First-principles data

HSE06-D3//r2SCAN+rVV10 run on bare m-HfO2(-111) with adsorbed H2O2, coverage 0.76 per nm², reacted: split into O2H (on Hf) and H (on O), 1 O-H bond opened (remark: other products may be lower) finished: reactive adsorption energy from the gas (negative if exothermic) = -2.05 eV
HSE06-D3//r2SCAN+rVV10 run on SF4 adsorbed at the hydroxylated (001) surface of anatase TiO2, with a terminal OH density of 4.7 nm⁻², coverage 0.78 per nm², reacted: split into SF2 (on O) and 2 × F (on Ti), 2 S-F bonds opened (remark: not checked against measurements; the real surface's reconstruction is left out; other products may be lower) finished: reactive adsorption energy from the gas (negative if exothermic) = -2.34 eV